DFT results

DFT-HSE06 gives substitutional Zn adjacent to substitutional As in Si (charge 0, spin 1/2, about Cs symmetry, nucleus: Si with 4 Si at 2.35 to 2.36 Å, 3.81 Å from the atom with the most spin, mean of 2 alike, the lower in isotropic coupling's size of 2 such) (remark: the isotropic part lacks core polarization) a ²⁹Si Fermi contact term of -5.37 MHz and a ²⁹Si dipolar hyperfine coupling T (A∥ = a$_{iso}$ + 2T) of -2.54 MHz.